Calculated properties

decomposition of adsorbed Ni(cyclo[CCHCHCHCH])(NO) to adsorbed Ni(NO) and adsorbed cyclo[CCHCHCHCH] on the aluminum-terminated (10-11) surface of Ni2Al3
functional: harmonic transition-state theory on RPBE//rev-vdW-DF2
remark: the surface itself rearranges; a lower path, on which other bonds change too, may exist; DFT didn't follow the whole path
log10 of the forward rate constant in s⁻¹ (200 °C): -2.6
log10 of the forward rate constant in s⁻¹ (300 °C): 0.2
log10 of the forward rate constant in s⁻¹ (400 °C): 2.2

gaseous Ni(Me-amd)2⁻, anion of: bis(N,N'-dimethylacetamidinato)nickel
functional: ωB97M-V//ωB97X-D3(BJ)
ground-state spin multiplicity: 2

Ge (Fd-3m, no. 227), He_i at the 30° Shockley partial, Burgers vector 1/6⟨112⟩, line along ⟨110⟩, glide plane (111), core structure: glide set, with its core atoms paired along the line, one defect per 16.1 Å of line
functional: HSE06 on r²SCAN geometries
remark: the same calculation in r2SCAN missed its lab check in Si; an electronic state is unsure
binding energy to the dislocation (positive if they attract, Fermi level 0.11 eV above the valence band): 0.55 eV
binding energy to the dislocation (positive if they attract, Fermi level 0.61 eV above the valence band): 0.55 eV

amorphous In-Zn oxide (In:Zn = 2:1), O atom (of a hydroxyl; neighbours In at 2.21 Å (which has 6 O), In at 2.27 Å (5 O); H at 0.970 Å; 0.97 Å from the defect) at interstitial H (charge -1; as a hydroxyl; nearest metals Zn at 2.3 Å, In at 2.5 Å, In at 2.7 Å, In at 2.8 Å and In at 2.9 Å)
functional: HSE06 ΔSCF on r²SCAN geometries
remark: a learned potential made the glass; it may ionize in a larger cell; metals trap two of the electrons, and in HSE06 such forms are almost never as stable as charge +1; without the cell's charged background, about 0.2 eV higher per unit of positive charge
core-level O 1s binding-energy shift (relative to its element's mean in the defect-free film): 1.06 eV

the gas-phase abstraction Ru(acac)2(CO)2 + OH → Ru(CH3C(O)CHC(CH2)O)(acac)(CO)2 + H2O, acac: acetylacetonate
functional: transition-state theory with Eckart tunneling on PW6B95-D3(BJ)//ωB97X-D3(BJ)
remark: not checked against measurements; overstated, as the saddle lies below the reactants
log10 of the rate constant in cm³ molecule⁻¹ s⁻¹ (100 °C, high-pressure limit): -11.7
log10 of the rate constant in cm³ molecule⁻¹ s⁻¹ (200 °C, high-pressure limit): -12.0
log10 of the rate constant in cm³ molecule⁻¹ s⁻¹ (300 °C, high-pressure limit): -12.2
log10 of the rate constant in cm³ molecule⁻¹ s⁻¹ (400 °C, high-pressure limit): -12.3

amorphous multicomponent oxide with In, Ga and Zn cations in a mole ratio of 2:1:1, O atom (neighbours Ga at 1.83 Å (which has 4 O), In at 2.10 Å (6 O), In at 2.21 Å (6 O)), sample 5, generated by quenching, no defect introduced, smeared by 1 eV, energy axis anchored to the peak position measured for ZnO
functional: r²SCAN with half a core hole
remark: not checked against measurements; a learned potential made the glass
peak cross-section of the O K-edge absorption (1st of 2 peaks): 1.39 Mb
peak cross-section of the O K-edge absorption (2nd of 2 peaks): 0.83 Mb

clean GaN(10-10), ordered monolayer of the phosphonic acid C7H9O3P (R-PO(OH)2 → RPO3H* + H*, R = benzyl, H* on a surface anion), molecular coverage 4.06 nm⁻², 2 per periodic cell
functional: optB88-vdW on rev-vdW-DF2 geometries
remark: not checked against measurements; protons moved, so the layer isn't quite the equation's product
reaction energy per molecule (from the uncoated surface and the gas, negative if favourable): -4.91 eV

amorphous Ga-Zn-O with Ga:Zn = 1:1, hydroxyl's O at an O vacancy holding two H (charge +2)
functional: HSE06 on r²SCAN geometries
remark: such values missed their lab check; a learned potential made the glass; some sites include a lasting rearrangement of the glass
size of the quadrupole coupling C_Q of ¹⁷O (mean over 8 sites): 6.54 MHz
size of the quadrupole coupling C_Q of ¹⁷O (lowest of 8 sites): 4.83 MHz
size of the quadrupole coupling C_Q of ¹⁷O (highest of 8 sites): 7.68 MHz
scatter (1σ) of the size of the quadrupole coupling C_Q of ¹⁷O (over 8 sites): 1.03 MHz
size of the quadrupole coupling C_Q of ¹⁷O (mean over the 3 sites where it's bonded to 2 Ga): 7.50 MHz
size of the quadrupole coupling C_Q of ¹⁷O (mean over the 3 sites where it's bonded to 3 Zn): 5.48 MHz

third intermediate along the aqueous HF2⁻ etching pathway of SiO2, modeled as Si-O bond cleavage in the SiF3-OSi(OH)3 cluster, 1 further explicit water, etchant at 1 mol/L, associative path; at this point: adduct
functional: B3LYP-D4/C-PCM
Si-O distance (bond to the leaving group): 1.952 Å

reaction of Pt(CH3)2(CO)2 with CH3CH2OH to form Pt(CH3CH2O)(CH3)(CO)2 and CH4 in the gas phase
functional: PBE0-D3(BJ)//ωB97X-D3(BJ)
remark: the same calculation in ωB97M-V missed its lab check on activation energies
activation enthalpy at 298 K (from separated reactants, singlet path): 151.4 kJ/mol

CuCl(110) surface, reaction Cu* + Cl* + Hacnac(g) → Cu vacancy + Cu(acnac)(g) + HCl(g) (acnac = 4-iminopent-2-en-2-olate) at a top Cu atom (originally bonded to 3 Cl), A = 1.60 nm² per surface cell
functional: RPBE//r²SCAN+rVV10
remark: r2SCAN+rVV10 missed its lab check on which materials etch; the whole slab distorted, so it may not be the real surface
overall reaction energy per atom removed: 1.81 eV

Ni at the coincidence boundary between Cu (111) and hexagonal wurtzite AlN (000-1) terminated by N, solute coverage 1 atom per 0.72 nm², 13:9 coincidence cell, 13.9° rotation, AlN strained -2.2% and -2.2%
functional: RPBE
remark: the same calculation in r2SCAN missed its lab check; an idealized interface, with no sites tried inside the AlN; the cell's two interfaces act on each other across the thin layer; the conductor would break within itself first; the fracture surfaces are metastable
Rice-Wang change in the work of separation per solute atom (negative if embrittling) (solute on the Cu fracture surface): 0.02 eV

amorphous multicomponent oxide with In, Ga and Zn cations in a mole ratio of 5:1:6, 6 Ga atoms, quenched structure 5, no defects
functional: DFT (r2SCAN)
remark: not checked against measurements; a learned potential made the glass
standard deviation over atoms of the initial-state Ga 1s shift: 0.29 eV
lowest initial-state Ga 1s binding-energy shift (relative to their mean): -0.33 eV
highest initial-state Ga 1s binding-energy shift (relative to their mean): 0.39 eV

amorphous Ga-Zn oxide (Ga:Zn = 1:5), O atom (bonded to 2 Ga and 1 Zn; 3.00 Å from the defect) at an O vacancy with one H 2.3 Å away (charge -1; as H on metal; the missing O was bonded to 2 Ga and 1 Zn; the metals nearest to the vacant site are Ga at 1.6 Å, Ga at 1.8 Å, Zn at 2.5 Å, Zn at 2.9 Å and Zn at 3.3 Å)
functional: HSE06 on r²SCAN geometries
remark: such values missed their lab check; a learned potential made the glass; metals trap two of the electrons, and in HSE06 such forms are almost never as stable as charge +1
quadrupole coupling C_Q of ¹⁷O: -3.74 MHz

diamond (C), substitutional lithium impurity, charge -1, spin 1, about Cs symmetry, nucleus: C with 4 C at 1.53 to 1.55 Å, 4.48 Å from the atom with the most spin, mean of 2 alike
functional: hybrid DFT (HSE06)
principal ¹³C hyperfine value (smallest in size): 7.18 MHz
principal ¹³C hyperfine value (middle in size): 7.19 MHz
principal ¹³C hyperfine value (largest in size): 11.7 MHz
core-polarization part of the isotropic ¹³C hyperfine coupling: -1.33 MHz

GaN (P63mc) at a doping level of 1.2×10²¹ cm⁻³ (2.78% substitution of Ga by Sc), neutral dopants in a periodic supercell, undoped r2SCAN lattice parameters, without SOC
functional: HSE06 on r²SCAN geometries
remark: not checked against measurements
mean energy of the Sc d level in the conduction band (above the valence band edge): 5.85 eV
bottom of the Sc d level in the conduction band (above the valence band edge): 5.61 eV
top of the Sc d level in the conduction band (above the valence band edge): 6.08 eV
filling of the Sc d level in the conduction band: 0.0 %
share on Sc of the Sc d level in the conduction band: 53 %